Simulation summary

At the LDA on r²SCAN+rVV10 geometries level, a ferroelectric o-phase (Pca21) ZrO2 (111) layer between two grounded Ru (0001) contacts (6 cation planes thick, hcp Ru strained to fit the film, abrupt single-domain model, polarization counted from cubic fluorite, with 1/2 N added for each outermost cation at its top interface, polarized away from the top interface) (remark: not checked against measurements; includes any change in the interface's reconstruction) shows a nitridation energy of the stoichiometric interface (relative to N2 at 0 K, uncorrected) of -0.82 eV per N added.